Computed values

Ni7SnGe12O32 (space group Cm) by r2SCAN+U -> volume 10.6 Å³/atom
FeIr3 (space group Pm-3m) by r²SCAN -> volume 13.8 Å³/atom